Computed values

With r2SCAN+rVV10, we obtain for a TiN(001)/diamond-type C(001) stack an interlayer distance at the interface of 2.10 Å.
Calculations on TiAl(101) on Si3N4(10−10) (α-silicon nitride structure) with r2SCAN+rVV10 yield an interlayer distance at the interface of 1.81 Å.
Calculations on W(110) on Re-ended ReB2(0001) (rhenium diboride structure) with r2SCAN+rVV10 yield an interlayer distance at the interface of 2.29 Å.
Calculations on a Ni(111)/Pd2Si(10−11) stack with r2SCAN+rVV10 yield an interlayer distance at the interface of 1.89 Å.
With r2SCAN+rVV10, we obtain for an Au(111)/Na2O(111) stack an interlayer distance at the interface of 2.81 Å.
With r2SCAN+rVV10, we obtain for a Sb(0001)/zinc blende-type SiC(110) stack an interlayer distance at the interface of 1.80 Å.
Calculations on a Pt(111)/V2O5(001) stack with r2SCAN+rVV10 yield an interlayer distance at the interface of 2.07 Å.
Calculations on a Cu(111)/Nb2O5(110) stack with r2SCAN+rVV10 yield an interlayer distance at the interface of 1.94 Å.
With r2SCAN+rVV10, we obtain for Bi(0001) on BP(110) (zinc blende structure) an interlayer distance at the interface of 1.83 Å.
Calculations on Ti(0001) on BN(0001) (layered boron nitride structure) with r2SCAN+rVV10 yield an interlayer distance at the interface of 1.89 Å.
With r2SCAN+rVV10, we obtain for Pt(111) on YAlO3(001) (orthorhombic perovskite structure) an interlayer distance at the interface of 1.95 Å.
With r2SCAN+rVV10, we obtain for a Cu(001)/rutile-type SiO2(110) stack an interlayer distance at the interface of 1.88 Å.
Calculations on a Re(0001)/β-gallia-type Ga2O3(010) stack with r2SCAN+rVV10 yield an interlayer distance at the interface of 1.45 Å.
Calculations on an Au(001)/tetragonal zirconia-type HfO2(001) stack with r2SCAN+rVV10 yield an interlayer distance at the interface of 2.19 Å.
Calculations on a TiAl(101)/IrO2(100) stack with r2SCAN+rVV10 yield an interlayer distance at the interface of 0.59 Å.
Calculations on a TiAl(101)/LiAlO2(100) stack with r2SCAN+rVV10 yield an interlayer distance at the interface of 2.09 Å.